DFT results

With RPBE + transition-state theory with r²SCAN vibrations, we obtain for Ni2Al3 (P-3m1) (stoichiometric crystal) (remark: the same calculation in r2SCAN missed its lab check on diffusion in compounds; leaves out a mechanism that could be faster; a lower path may exist) a diffusion activation energy Q of Ni in the c direction at 300 °C (net atomic transport, not tracer) of 3.09 eV, a log10 of the mass-transport (non-tracer) diffusion coefficient of Ni along the c axis in cm²/s at 100 °C of -42.3, a log10 of the mass-transport (non-tracer) diffusion coefficient of Ni along the c axis in cm²/s at 300 °C of -27.7 and a log10 of the mass-transport (non-tracer) diffusion coefficient of Ni along the c axis in cm²/s at 400 °C of -23.6. With PBEsol + transition-state theory with r²SCAN vibrations, we obtain for Ni5Al3 (Cmmm) (0.2 at.% excess Al, with the a axis shorter than b) (remark: the same calculation in r2SCAN missed its lab check on diffusion in compounds; a lower path may exist) a diffusion activation energy Q of Ni along [100] for net transport, not tracer diffusion, at 300 °C of 2.24 eV, a log10 of the mass-transport (non-tracer) diffusion coefficient of Ni along the a axis in cm²/s at 100 °C of -32.7, a log10 of the mass-transport (non-tracer) diffusion coefficient of Ni along the a axis in cm²/s at 300 °C of -22.1 and a log10 of the mass-transport (non-tracer) diffusion coefficient of Ni along the a axis in cm²/s at 400 °C of -19.2.